First-principles data

compound & system & functional & remark & core-level C 1s binding-energy shift (relative to C bonded to H, O and 2 C in gaseous AlMe2(OiPr), after adding the adsorbate-free surface's work function) [eV] & initial-state part of the C 1s shift (relative to C bonded to H, O and 2 C in gaseous AlMe2(OiPr), after adding the adsorbate-free surface's work function) [eV] & final-state (screening) part of the C 1s shift (relative to C bonded to H, O and 2 C in gaseous AlMe2(OiPr), after adding the adsorbate-free surface's work function) [eV] \\
\hline
Mo(110) with one threefold-site O atom per two top-layer Mo atoms (2×1 periodicity) & C atom (in C4H10AlO; bonded to H, O and 2 C) of reacted AlMe2(OiPr) (split into C4H10AlO (on Mo and O) and CH3 (on Mo)), at a coverage of 0.89/nm² & r²SCAN ΔSCF on r²SCAN+rVV10 geometries & not checked against measurements; other products may be lower & -0.35 & 1.57 & -1.92 \\